First-principles data

## trigonal Na3InCl6, Te-for-Cl substitution, 1 out of 24
r²SCAN+rVV10 results
remark: doubtful: it includes the strain energy of another functional's geometry
substitution energy: 3.33 eV

## La2GaAl5 (space group Amm2), Pb substituting for Ga, 1 in 4
PBEsol results
remark: doubtful
substitution energy: 0.63 eV